Simulation summary

Q: What does TM give for BaSrAgB2S6 [Cm, #8] (remark: doubtful: the cell and its end members may not have kept one structure)?
A: The mixing enthalpy with respect to C2/m Ba2AgB2S6 and C2/m Sr2AgB2S6 is 2.508 meV per atom.